1. α-cristobalite SiO2(101) with 4.9 single silanols per nm², Mo atom (in C4H13MoN2O; bonded to 2 N and O, and to O of the surface) of the adsorbed product of the step O-Mo(NMe2)3* + H2O → O-Mo(NMe2)2(OH)* + HNMe2 (earlier: Mo(NMe2)4 binds at O-H and loses NMe2 as HNMe2), coverage 0.61 per nm²: r2SCAN on r2SCAN+rVV10 geometries (remark: not fully relaxed in its magnetic state; the product may have lower forms) Q_Bader of Mo (ground state) 1.97 e, net Bader charge of the core-ionized molybdenum atom, core-hole charge included 1.82 e, screening electrons gained by the adsorbate with the core hole (Bader count, which overstates charge transfer) 0.24